Q: What does LDA give for the (110) surface of CeN (Fm-3m)?
A: The surface energy is 1.67 J/m².

Q: What does r2SCAN+rVV10 give for the (211) tetragonal CuZnTe₂ surface (I-42d, tetragonal)?
A: The surface energy is 0.52 J/m².

Task: estimate the r2SCAN+rVV10 result for lacroixite (NaAl(PO₄)F).
Answer: shear modulus 77 GPa and Young's modulus 190 GPa

Task: estimate the r2SCAN result for the (110) cubic Laves phase ScNi₂ surface (spin polarisation off).
Answer: surface energy 2.12 J/m²